Computed values

crystal	space group	system	method	remark	net spin moment [μB per atom]
CaCo4In6	I-42m	(001) surface, 4.8 Å film	r2SCAN	-	0.50
VScO₃	R3̄	-	HISS	-	0.40
(110)-oriented CoMnO₄ surface	Imma	6.0 Å thick film	PBEsol	doubtful	0.11
(110)-oriented Co₂Mo₂W surface	I4mm	8.8 Å thick film	r2SCAN	-	0.35
Cr2CoB2	P4/mbm	-	r2SCAN+rVV10	-	0.92
Ag2FeCuAs2O8	P-4	-	optB86b-vdW	-	0.31
PtIrRaO₆	P312	-	PBEsol	-	0.11
(101̄0)-oriented FeMnAs surface	P6̄2m	21.4 Å thick film	HSE06	-	2.04
ferrous niobate (FeNb₂O₆)	C2/m	-	r2SCAN	-	0.44
(112̄0)-oriented PdIr₂Fe surface	R3̄m	5.4 Å thick film	vdW-DF	-	0.69
(101̄0)-oriented CoFeSi surface	P6̄2m	5.1 Å thick film	HISS	-	1.44
ordered Mn₃Si₀.₇₅Ge₀.₂₅	Pm3̄m	-	r2SCAN	doubtful: the cells may be in different spin or electronic states, so their differences needn't come from the stated change	0.25
InCo₂Y₂	P4/mbm	-	PBEsol+SOC	doubtful	0.13
CrMoCN	P-3m1	(11-20) surface, 5.5 Å film	PBEsol	-	0.17
VHf₃N₄	Pm3̄m	-	HSE06	not the ground state	0.28
Rh₂MnSc	Fm3̄m	-	r2SCAN	-	1.11
(010)-oriented ReCoSr₂O₆ surface	P2₁/c	11.0 Å thick film	PBEsol	not the ground state	0.20
(112̄0)-oriented CrLaAs₂ surface	R3̄m	4.0 Å thick film	GAM	-	0.75
Fe₂Ba₂OSe₂F₂	I4/mmm	-	HSE06	-	0.89
Co₆CrMn₂Ge₃	C2/m	-	PBEsol	-	1.17
Cu₈Fe	I4/mmm	-	PBEsol	not the ground state	0.31
Mn3Fe2Co2	R-3m	(10-11) surface, 10.5 Å film	PBEsol	doubtful	0.53
VTlF2	R-3m	-	r2SCAN+D3(BJ)-ATM	-	0.75
CoPt3Ni2	Cmmm	(010) surface, 5.7 Å film	GAM	-	0.87
wolframite-type FeMoO4	P2/c	-	r2SCAN	-	0.67
CuCoLa₂O₆	R3̄	-	BEEF-vdW	-	0.20
Ni₂PtCo₃	-	film with its surfaces parallel to the (001) planes, roughly 10 Å in thickness, outermost Co sites occupied by Ru	PBEsol	-	1.09
UAu2	P6/mmm	(10-10) surface, 4.1 Å film	rVV10	not the ground state	1.23
CoGe	Pnma	(100) surface, 10.7 Å film	r2SCAN	doubtful: the cells may be in different spin or electronic states, so their differences needn't come from the stated change	0.58
iridium(IV) fluoride (IrF₄)	Fdd2	(010) face, 14.3 Å thick film	HSE06	-	0.33
Pd₄Fe	I4/m	-	r2SCAN+SOC	-	0.91
(001)-oriented VRb₂Se₅ surface	C2	14.8 Å thick film	r2SCAN	not the ground state	0.04